## MoTi3Ge8 (Pm)
BEEF-vdW results
remark: doubtful: it includes the strain energy of another functional's geometry
energy of mixing ΔE_mix (reference states: TiGe2 and MoGe2, both in space group Pnma): 54.89 meV atom⁻¹